CsLuC2O6 (C2/c, no. 15) (at a pressure of 10 GPa) was studied in PBEsol, where its electron effective mass equals 1.49 m₀.

PdAu3 (I4/mmm, no. 139) (uniaxially strained by +1.5% along [001]) was studied in r2SCAN, where its average lateral strain equals -0.707 %.

Within PET-OMat-S (machine-learned potential), WMo3N2 (C2/m, no. 12) is found to have an atomic volume of 12.3 Å^3/atom.

AlGaZnO4 (R3m, no. 160) (uniaxially strained by +3% along [11-20]) was studied in PBE (remark: doubtful), where its harmonic average of the effective mass of holes over crystal directions equals 1.234 m₀.